Q: What does DFT-r2SCAN give for tetragonal Pt4Si(113) surface [P4/nmm, no. 129]?
A: The surface energy γ is 1.65 J m-2.

Task: estimate the DFT-r2SCAN result for hexagonal Pt9Sc5Si7(10-11) surface [P-6, no. 174].
Answer: surface energy γ 1.84 J m-2

Task: estimate the DFT-r2SCAN result for tetragonal Pt2SmSi2(103) surface [P4/nmm, no. 129].
Answer: surface energy γ 1.42 J m-2

Q: What does DFT-r2SCAN give for orthorhombic Pt2LuSi(100) surface [Pnma, no. 62]?
A: The surface energy γ is 1.71 J m-2.